Computed values

Mg4Cu2Zn3 [C2/m]; r²SCAN; resistivity–mean free path product along the worst axis 16.3 ×10⁻¹⁶ Ω m²
Ba6ZrS8 [Fm-3m]; r²SCAN+rVV10; nearest-neighbour bond length d(Zr–S) 2.63 Å; nearest-neighbour bond length d(Ba–S) 3.13 Å
KLi3PbO4 [P-1]; r²SCAN; K 3p orbital occupancy per atom 5.9; VBM-referenced center of mass of the occupied K 3p partial DOS -11.93 eV; Pb 6s orbital occupancy per atom 1.0; VBM-referenced center of mass of the occupied Pb 6s partial DOS -6.37 eV; Pb 6p orbital occupancy per atom 1.0; VBM-referenced center of mass of the occupied Pb 6p partial DOS -2.64 eV
BaAl2Se4 [I422]; r²SCAN+rVV10; average Bader charge of Ba 1.52 e; average Bader charge of Al 2.23 e; average Bader charge of Se -1.50 e